At the r2SCAN+rVV10, from the optical spectrum level, La4Sb2Te in I4/mmm, #139 shows an intraband plasma frequency of 2.38 eV.
According to DFT-PBEsol, Ti2CuSb3 in P-4m2, #115 has a magnetic moment of 0.00 μ_B/atom.
At the DFT-r2SCAN level, Sc3Rh4Cu in P4/mmm, #123 shows a rigidity modulus of 60 GPa and a Young's modulus of 161 GPa.
According to DFT-r2SCAN, the (21-30) surface of SrZn7O8 in P3m1, #156 has a γ_surf of 0.74 J/m2.
At the DFT-PBEsol level, wolframite-type ZnWO4 (carriers: electrons, per-atom: 0.05) shows a superconducting T_c for n-type doping of 0.05 electrons/atom of 1.9 K, a superconducting transition temperature from anisotropic theory with 0.05 added electrons per atom of 3.0 K, an e-ph coupling parameter at an excess electron concentration of 0.05 per atom of 0.44 and a logarithmic average phonon frequency ω_log at a doping of 0.05 electrons per atom of 28.9 meV.
At the DFT-r2SCAN level, the (110) surface of RhZn in Pm-3m, #221 shows a γ_surf of 1.89 J/m2.
According to DFT-r2SCAN, CoNiSi4 in P4/mmm, #123 has a second-highest principal plasma energy divided by the highest of 1, a flat-surface solar absorptance of 49 %, a luminous transmittance in daylight (200 nm film) of 0.00 %, a −ε_1/ε_2 at 555 nm of 0.00, an optical reflectivity at a wavelength of 555 nm of 35 % and a variation of reflectance R with polarisation at 555 nm of 0 points.
At the DFT-r2SCAN level, MnFeSi in P-3m1 shows a maximum on-site magnetic moment of 3.27 μB, a magnetization of 0.00 T, an abs((N_↑ − N_↓)/(N_↑ + N_↓)) at E_F of 0.00 % and an energetic preference for ferromagnetism over the lowest-lying alternative ordering of -58 meV per magnetic atom.
According to DFT-r2SCAN, Sr2Pb3O8 in C2/m has a calculated band-gap energy of 1.66 eV.
According to r2SCAN+rVV10, Zn4(P2S6)3 in C2/m, #12 has a magnetic moment of 0.00 μ_B/atom.
According to HSE06, on the structure from r2SCAN+rVV10, Sn2SeBr2 in R-3m, #166 has a HSE06 electronic dielectric constant of 8.20.
In experiments on the (110) surface of InAs (F-43m), the surface energy is 0.43 J/m² (single crystal, (110) face, indentation). At the DFT-r2SCAN level, the (110) surface of zinc-blende InAs shows a γ_surf of 0.57 J/m2.